DFT results

According to MACE-MPA-0+D3(BJ) (machine-learned potential), the (110) surface of NbN (space group I41md) (7.1 Å film) has a surface energy γ of 3.32 J m-2.
According to PBE+D4, the V_Mg (q = 0) defect (site 3 of 3) in Mg5Zn2O7 (space group C2/m) (calculated in a cell of 42 atoms) has a largest local spin magnetic moment μ_spin of 0.236 μ_B.
According to r²SCAN, the (1 0 0) surface plane of Li4NiPdAs4 (space group C2/m) (12.6-Å-thick slab) (remark: doubtful: it includes the strain energy of another functional's geometry) has a surface energy γ of 0.34 J m-2.
At the MACE-MPA-0 (machine-learned potential) level, GeSi2N4 (space group P21/m) shows a V/N of 11.2 Å³/atom.
According to LDA, the (11-20) surface plane of Al2NP (space group R3m) (3.5-Å-thick slab) has an E_vac − E_CBM of 3.18 eV.
According to SevenNet-l3i5 (machine-learned potential), Mg2CdZn3O6 (space group Cm) has a bulk modulus B of 116 GPa.
At the GGA-PBEsol level, MgZn2SeTe2 (space group Imm2) shows a calculated band-gap energy of 1.17 eV.
At the GGA-PBEsol level, the (11-20) surface plane of Zn2STe (space group R3m) (8.1-Å-thick slab) shows a mean nearest-neighbor separation of 2.358 Å, a slab thickness between the outermost nuclei of 7.008 Å and a shortest nearest-neighbor distance of 2.260 Å.
At the PET-OMat-S (machine-learned potential) level, the (10-10) surface plane of Al2S3 (space group R-3c) (7.0-Å-thick slab) shows a surface energy γ of 0.32 J m-2.
According to PBE+D3(BJ), the Cd_Ga defect in In3GaSe3S (space group P3m1) (at a (0001) biaxial strain of -1.6% (ordered structure's axes), site fraction 1/4) (remark: doubtful: the moment doesn't fit the electron count, so bands are partly filled on this k-mesh) has a net spin magnetization integrated over the cell of 0.556 μ_B and a largest local spin magnetic moment μ_spin of 0.033 μ_B.
At the PET-OMat-S (machine-learned potential) level, the Mg_In defect in InGaAl2N4 (space group P-42m) (1 of 4 replaced) shows a substitution energy E_sub of -0.78 eV.
At the PBE+D4 level, the (11-20) surface plane of LiInAsCl (space group R3m) (6.3-Å-thick slab) shows a calculated band-gap energy of 1.08 eV.
At the GGA-PBEsol level, In2AlGaO6 (space group Cm) shows a V/N of 12.1 Å³/atom.
According to SCAN, a neutral P vacancy (next to 1 Al and 3 Ga) in Al2InGa3N3P3 (space group P31m) (36-atom cell) has a calculated electronic gap between occupied and empty levels of 0.000 eV.
According to GGA-PBEsol, the (1 1 0) surface plane of Si2N2O (space group Cmc2_1) (9.4-Å-thick slab) has a surface energy γ of 1.93 J m-2.
According to GGA-PBEsol, the (1 0 1) surface plane of SrCu2S2 (space group I4/mmm) (10.7-Å-thick slab) has a mean nearest-neighbor separation of 2.425 Å, a slab thickness between the outermost nuclei of 9.754 Å and a shortest nearest-neighbor distance of 2.237 Å.
According to PET-OMat-S (machine-learned potential), the V_C (q = 0) defect (site 2 of 3) in Ti2Ta2C3 (space group R3m) (28-site supercell, all Δμ = 0 relative to the elemental phases) has a formation energy of 1.72 eV.
At the PBE+U level, TiGaO3 (space group R3c) shows a density of states within about 0.4 eV of the Fermi energy of 0.512 states/eV per atom, a spin polarization around the Fermi energy of 97.90 % and a largest local spin magnetic moment μ_spin of 0.914 μ_B.
At the PBEsol+D3(BJ) level, the F_O defect in α-quartz SiO2 (1 of 18 replaced) shows a net spin magnetization integrated over the cell of 1 μ_B and a largest local spin magnetic moment μ_spin of 0.289 μ_B.
At the GGA-PBE level, the (1 0 0) surface plane of TiPdSi2 (space group Pmn2_1) (7.8-Å-thick slab) shows an electron work function of 4.67 eV.
According to MACE-MPA-0 (machine-learned potential), SnGe4SiN8 (space group C2/m) has an E_form of -0.09 eV per atom.
At the SCAN level, SrPt2 (space group Fd-3m) shows a density of states within about 0.4 eV of the Fermi energy of 0.549 states/eV per atom.
According to HSE, HfZrSi2O8 (space group I-4m2) has a calculated largest spacing between adjacent energy levels near the Fermi level of 6.655 eV and a calculated electronic gap between occupied and empty levels of 6.655 eV.
At the MACE-MPA-0 (machine-learned potential) level, the (1 0 0) surface plane of MoGaAs (space group I4mm) (4.9-Å-thick slab) shows a surface energy γ of 1.24 J m-2.
According to r²SCAN, the (11-20) surface plane of CoPdNi (space group P3m1) (3.9-Å-thick slab) has an electron work function of 4.46 eV.
At the LDA level, the (1 1 0) surface plane of Fe2CoCu (space group Pmmm) (8.3-Å-thick slab) (remark: doubtful: it includes the strain energy of another functional's geometry) shows a surface energy γ of 2.53 J m-2.
According to GGA-PBEsol, the (11-20) surface of K4ZnCSe (space group R3m) (8.3 Å film) has a calculated band-gap energy of 0.00 eV.
At the LAK level, TaNbC2 (space group P3m1) shows a density of states within about 0.4 eV of the Fermi energy of 0.717 states/eV per atom.
At the GGA-PBEsol level, the (010) surface of TiWAsP (space group Imm2) (9.9 Å film) shows a surface energy γ of 2.37 J m-2.
At the LDA level, an atomically thin sheet of WSSe (space group R3m) (4-layer) (remark: doubtful) shows an E_vac − E_VBM of 5.85 eV.
At the GGA-PBE level, the (0 1 0) surface plane of Hf2CN (space group C2/m) (6.5-Å-thick slab) shows a surface energy γ of 3.16 J m-2.
At the GGA-PBEsol level, the V_S (q = 0) defect in CdZn3S2Se2 (space group Cmm2) (32-site supercell, all Δμ = 0 relative to the elemental phases) shows a formation energy of 3.18 eV.